Ba4AgAl (space group P4/mmm, no. 123) was studied in r2SCAN+rVV10, where its first-neighbor distance r(Ba–Ag) equals 3.50 Å and its first-neighbor distance r(Ba–Al) equals 3.53 Å.
Within DFT-r2SCAN, LiLa(CN2)2 (space group P21/m, no. 11) is found to have an effective mass of holes at 8° to the bc-plane normal of 0.72 mₑ, a hole effective mass along the b axis of 1.8 mₑ and a hole eff. mass (8° from c) of 2.5 mₑ.